First-principles data

DFT-r2SCAN predicts that Hf$_4$NiCuAs$_2$ (Pm) has an EFG V$_{zz}$ (Ni) of -4.41 ×10²¹ V/m², an electric field gradient asymmetry η at the nickel nucleus of 0.47, a magnitude of the Ni quadrupole coupling constant of 17.3 MHz, a frequency of the uppermost Ni NQR line of 8.95 MHz, an EFG V$_{zz}$ (Cu) of -3.63 ×10²¹ V/m² and an electric field gradient asymmetry η at the copper nucleus of 0.81.
r2SCAN+U predicts that BaFe4Ti2O11 (C2/c) has an EFG V$_{zz}$ (Ba) of -10.7 ×10²¹ V/m², an electric field gradient asymmetry η at the barium nucleus of 0.02, a magnitude of the Ba quadrupole coupling constant of 61.2 MHz and a frequency of the uppermost Ba NQR line of 30.6 MHz.
DFT-r2SCAN gives YbYV$_2$O$_8$ (I$\bar{4}$m2) an EFG V$_{zz}$ (Y) of 4.88 ×10²¹ V/m² and an electric field gradient asymmetry η at the yttrium nucleus of 0.01.
DFT-r2SCAN gives La$_2$Pd$_6$As$_3$ (P$\bar{6}$2m) an EFG V$_{zz}$ (La) of 3.57 ×10²¹ V/m², an electric field gradient asymmetry η at the lanthanum nucleus of 0.00, a magnitude of the La quadrupole coupling constant of 17.8 MHz, a frequency of the uppermost La NQR line of 3.81 MHz, an EFG V$_{zz}$ (As) of 2.44 ×10²¹ V/m² and an electric field gradient asymmetry η at the arsenic nucleus of 0.71.
DFT-r2SCAN predicts that La$_3$AgAl$_3$Si$_2$ (P$\bar{6}$2m) has an EFG V$_{zz}$ (Al) of 0.98 ×10²¹ V/m², an electric field gradient asymmetry η at the aluminum nucleus of 0.88, a magnitude of the Al quadrupole coupling constant of 3.49 MHz, a frequency of the uppermost Al NQR line of 0.940 MHz, an EFG V$_{zz}$ (Si) of -5.30 ×10²¹ V/m² and an electric field gradient asymmetry η at the silicon nucleus of 0.00.
r2SCAN+rVV10 gives LiCeBiS4 (Imma) an EFG V$_{zz}$ (Bi) of 6.42 ×10²¹ V/m², an electric field gradient asymmetry η at the bismuth nucleus of 0.92, a magnitude of the Bi quadrupole coupling constant of 65.6 MHz and a frequency of the uppermost Bi NQR line of 10.1 MHz.
DFT-r2SCAN gives HfFeSb (P$\bar{6}$2m) an EFG V$_{zz}$ (Hf) of 7.17 ×10²¹ V/m², an electric field gradient asymmetry η at the hafnium nucleus of 0.72, a magnitude of the Hf quadrupole coupling constant of 584 MHz, a frequency of the uppermost Hf NQR line of 118 MHz, an EFG V$_{zz}$ (Fe) of -1.06 ×10²¹ V/m² and an electric field gradient asymmetry η at the iron nucleus of 0.84.
r2SCAN+U gives KLi2CeI6 (R3) an EFG V$_{zz}$ (K) of 0.50 ×10²¹ V/m², an electric field gradient asymmetry η at the potassium nucleus of 0.00, a magnitude of the K quadrupole coupling constant of 0.732 MHz and a frequency of the uppermost K NQR line of 0.366 MHz.
DFT-r2SCAN gives Ra$_2$NiN$_2$ (I4/mmm) an EFG V$_{zz}$ (Ra) of 27.5 ×10²¹ V/m², an electric field gradient asymmetry η at the radium nucleus of 0.07, an EFG V$_{zz}$ (Ni) of -2.89 ×10²¹ V/m², an electric field gradient asymmetry η at the nickel nucleus of 0.01, a magnitude of the Ni quadrupole coupling constant of 11.3 MHz and a frequency of the uppermost Ni NQR line of 5.65 MHz.
r2SCAN+U predicts that CuMg2IrO6 (P21/c) has an EFG V$_{zz}$ (Cu) of -10.8 ×10²¹ V/m², an electric field gradient asymmetry η at the copper nucleus of 0.09, a magnitude of the Cu quadrupole coupling constant of 57.3 MHz, a frequency of the uppermost Cu NQR line of 28.7 MHz, an EFG V$_{zz}$ (Mg) of 1.51 ×10²¹ V/m² and an electric field gradient asymmetry η at the magnesium nucleus of 0.47.
r2SCAN+rVV10 predicts that LaGeSe3 (P21/c) has an EFG V$_{zz}$ (La) of -6.42 ×10²¹ V/m², an electric field gradient asymmetry η at the lanthanum nucleus of 0.56, a magnitude of the La quadrupole coupling constant of 32.0 MHz, a frequency of the uppermost La NQR line of 6.63 MHz, an EFG V$_{zz}$ (Ge) of -5.96 ×10²¹ V/m² and an electric field gradient asymmetry η at the germanium nucleus of 0.51.
DFT-r2SCAN predicts that YNi$_2$GeP (I4mm) has an EFG V$_{zz}$ (Ge) of 8.36 ×10²¹ V/m², an electric field gradient asymmetry η at the germanium nucleus of 0.00, a magnitude of the Ge quadrupole coupling constant of 39.6 MHz, a frequency of the uppermost Ge NQR line of 6.61 MHz, an EFG V$_{zz}$ (P) of 4.31 ×10²¹ V/m² and an electric field gradient asymmetry η at the phosphorus nucleus of 0.00.
DFT-r2SCAN predicts that Ti$_{17}$Al$_{12}$ (I$\bar{4}$3m) has an EFG V$_{zz}$ (Al) of 1.36 ×10²¹ V/m², an electric field gradient asymmetry η at the aluminum nucleus of 0.28, a magnitude of the Al quadrupole coupling constant of 4.83 MHz and a frequency of the uppermost Al NQR line of 1.43 MHz.
r2SCAN+U gives K$_3$Ra$_2$UO$_6$ (C2/m) an EFG V$_{zz}$ (Ra) of 42.4 ×10²¹ V/m² and an electric field gradient asymmetry η at the radium nucleus of 0.19.
DFT-r2SCAN gives LaAgZnGe$_2$ (I$\bar{4}$m2) an EFG V$_{zz}$ (La) of 4.24 ×10²¹ V/m², an electric field gradient asymmetry η at the lanthanum nucleus of 0.00, a magnitude of the La quadrupole coupling constant of 21.1 MHz, a frequency of the uppermost La NQR line of 4.52 MHz, an EFG V$_{zz}$ (Ag) of -3.99 ×10²¹ V/m² and an electric field gradient asymmetry η at the silver nucleus of 0.00.
DFT-r2SCAN gives Y$_2$RhAu (P4/mmm) an EFG V$_{zz}$ (Y) of -1.07 ×10²¹ V/m², an electric field gradient asymmetry η at the yttrium nucleus of 0.81, an EFG V$_{zz}$ (Rh) of -1.84 ×10²¹ V/m² and an electric field gradient asymmetry η at the rhodium nucleus of 0.00.
DFT-r2SCAN gives IrSbSe (P2$_1$/c) an EFG V$_{zz}$ (Sb) of 40.2 ×10²¹ V/m², an electric field gradient asymmetry η at the antimony nucleus of 0.09, a magnitude of the Sb quadrupole coupling constant of 528 MHz, a frequency of the uppermost Sb NQR line of 158 MHz, an EFG V$_{zz}$ (Se) of -8.29 ×10²¹ V/m² and an electric field gradient asymmetry η at the selenium nucleus of 0.82.
r2SCAN+rVV10 gives BaBiP (Cmcm) an EFG V$_{zz}$ (Ba) of 2.02 ×10²¹ V/m², an electric field gradient asymmetry η at the barium nucleus of 0.16, a magnitude of the Ba quadrupole coupling constant of 11.5 MHz, a frequency of the uppermost Ba NQR line of 5.80 MHz, an EFG V$_{zz}$ (Bi) of -90.5 ×10²¹ V/m² and an electric field gradient asymmetry η at the bismuth nucleus of 0.11.
DFT-r2SCAN gives NiPt3Zn (C2/m) an EFG V$_{zz}$ (Ni) of -5.01 ×10²¹ V/m², an electric field gradient asymmetry η at the nickel nucleus of 0.01, a magnitude of the Ni quadrupole coupling constant of 19.6 MHz, a frequency of the uppermost Ni NQR line of 9.81 MHz, an EFG V$_{zz}$ (Zn) of 1.75 ×10²¹ V/m² and an electric field gradient asymmetry η at the zinc nucleus of 0.11.
r2SCAN+rVV10 predicts that Ta$_4$MoSe$_9$S (R3m) has an EFG V$_{zz}$ (Mo) of -8.29 ×10²¹ V/m², an electric field gradient asymmetry η at the molybdenum nucleus of 0.00, a magnitude of the Mo quadrupole coupling constant of 4.41 MHz, a frequency of the uppermost Mo NQR line of 1.32 MHz, an EFG V$_{zz}$ (S) of -2.98 ×10²¹ V/m² and an electric field gradient asymmetry η at the sulfur nucleus of 0.00.
r2SCAN+rVV10 gives Sr$_2$AgAu$_4$Sb$_3$ (P$\bar{4}$m2) an EFG V$_{zz}$ (Sr) of 1.64 ×10²¹ V/m², an electric field gradient asymmetry η at the strontium nucleus of 0.66, a magnitude of the Sr quadrupole coupling constant of 12.1 MHz, a frequency of the uppermost Sr NQR line of 1.95 MHz, an EFG V$_{zz}$ (Ag) of 3.40 ×10²¹ V/m² and an electric field gradient asymmetry η at the silver nucleus of 0.00.
DFT-r2SCAN gives Ta$_2$MoAu (P4/mmm) an EFG V$_{zz}$ (Ta) of 3.28 ×10²¹ V/m², an electric field gradient asymmetry η at the tantalum nucleus of 0.00, a magnitude of the Ta quadrupole coupling constant of 251 MHz, a frequency of the uppermost Ta NQR line of 53.9 MHz, an EFG V$_{zz}$ (Mo) of 7.00 ×10²¹ V/m² and an electric field gradient asymmetry η at the molybdenum nucleus of 0.00.
r2SCAN+rVV10 predicts that In3GaBi4 (P-43m) has an EFG V$_{zz}$ (In) of 5.89 ×10²¹ V/m², an electric field gradient asymmetry η at the indium nucleus of 0.00, a magnitude of the In quadrupole coupling constant of 110 MHz, a frequency of the uppermost In NQR line of 18.3 MHz, an EFG V$_{zz}$ (Ga) of 0.00 ×10²¹ V/m² and an EFG V$_{zz}$ (Bi) of 35.7 ×10²¹ V/m².
DFT-r2SCAN predicts that SrRhCu$_3$ (Cmcm) has an EFG V$_{zz}$ (Sr) of -6.83 ×10²¹ V/m², an electric field gradient asymmetry η at the strontium nucleus of 0.42, a magnitude of the Sr quadrupole coupling constant of 50.3 MHz, a frequency of the uppermost Sr NQR line of 8.27 MHz, an EFG V$_{zz}$ (Rh) of 3.43 ×10²¹ V/m² and an electric field gradient asymmetry η at the rhodium nucleus of 0.85.